| crystal | space group | system | observed | method | calculated lowest direct bandgap [eV] |
|---|---|---|---|---|---|
| lanthanum orthotantalate | Cmc2_1, orthorhombic | - | - | RPBE | 3.674 |
| Pb2ZrTiO6 | I4/m | - | - | r2SCANh | 3.446 |
| 2H-germanium carbide | - | - | - | DFT (PBE) | 2.743 |
| InSbSeTe2 | - | nanosheet, +6% biaxial strain in its plane | - | HSE06@PBE | 1.328 |
| ordered Sn0.75Si0.25O2 | Cmmm, orthorhombic | - | - | LAK | 1.983 |
| lithium niobite | P6_3/mmc, hexagonal | -0.5% biaxial strain in the (0001) plane | - | HSE06@PBE | 2.409 |
| Mg3P2 | Pn-3m | - | Mg3P2 (Ia-3): band gap 1.6 eV (approximate value) | DFT (PBEsol) | 1.114 |
| C | Fd-3m | - | smallest direct gap 7.3 eV (diamond, 298 K) | MS2 | 6.685 |
| SrMg2N2 (strontium magnesium nitride) | P-3m1, trigonal | -1.2% biaxial strain in the (0001) plane | - | GW (G₀W₀@PBE) | 2.649 |
| zinc blende cadmium monosulfide | - | +3% biaxial strain in the (111) plane, other dimensions held | unstrained CdS (sphalerite, F-43m): band gap 2.42 eV (298 K) | GW (G₀W₀@PBE) | 1.528 |
| ordered Cd0.5Zn0.5O | R3m, rhombohedral | - | - | HSE03 | 1.173 |
| ordered W0.5Mo0.5S1.5Se0.5 | P3m1, trigonal | - | - | DFT (PBE) | 1.123 |